According to PBE, a nanosheet of tin selenide (both in-plane lattice constants changed by -1%) (remark: doubtful) has a longest distance from Se to its first shell of neighbours of 3.186 Å.

At the PBEsol level, ordered InTe0.5Se0.25S0.25 in Fmm2 ((010)-plane biaxial strain: +2%) shows a longest distance from Se to its first shell of neighbours of 2.644 Å and a strain normal to the (010) plane of -1.209 %.